First-principles data

Crystal	Space group	Functional	Result
Ca3Mg2Cu7	R-3m	r2SCAN	interband ε2 (0.5 eV) 153; interband ε2 (0.75 eV) 60; interband ε2 (1 eV) 26; interband ε2 (1.25 eV) 13; interband ε2 (1.5 eV) 7.4; interband ε2 (2 eV) 6.2
Li3AuHg2In3	P-62m	r2SCAN	interband ε2 (0.5 eV) 55; interband ε2 (0.75 eV) 38; interband ε2 (1 eV) 34; interband ε2 (1.25 eV) 37; interband ε2 (1.5 eV) 32; interband ε2 (2 eV) 21
LaAgSi2	P2_1/m, monoclinic	r2SCAN	interband ε2 (3 eV) 15; interband ε2 (5 eV) 7.7
Y5GeSe4	Immm, orthorhombic	r2SCAN	interband ε2 (3 eV) 5.5; interband ε2 (5 eV) 6.6